compound; symmetry; case; theory; ionisation energy [eV]
Ag₂AuVS₄ (1 0 0); I4̄2m; 5.5 Å slab; r2SCAN meta-GGA; 6.1
ZnAlPS; -; thin film exposing the (112̄0) face, ~13 Å thick, indexed on the ordered crystal's axes, outermost P replaced by Sb; DFT-LDA; 5.6